Formula, Case, Functional, Remark, Result
isolated slab with 6 metal-atom layers built from bulk antipolar Pbca Hf₀.₅Zr₀.₅O₂ in the (001) orientation, "indexed on a 10.0 × 5.2 × 5.1 Å cell, Hf and Zr in alternate planes, bare, doped with 2 Y for Hf and 1 O vacancy per 53 Å² cell, dopants in the second cation layer", LDA on r2SCAN+rVV10 geometries, not checked against measurements; includes a lasting rearrangement of the host, solution energy relative to bixbyite Y₂O₃ and monoclinic HfO₂ -0.294 eV per Y; change in the vacuum level difference across the slab relative to the undoped slab (surface closer to the dopants minus surface farther away) 1.02 eV
free-standing (111) slab of monoclinic (P21/c) ZrO₂ with 6 cation layers, "bare, doped with 2 Y for Zr and 1 O vacancy per 49 Å² cell, dopants in the second cation layer", PBEsol on r2SCAN+rVV10 geometries, not checked against measurements, solution energy relative to bixbyite Y₂O₃ and monoclinic ZrO₂ 0.098 eV per Y; change in the vacuum level difference across the slab relative to the undoped slab (surface closer to the dopants minus surface farther away) -0.67 eV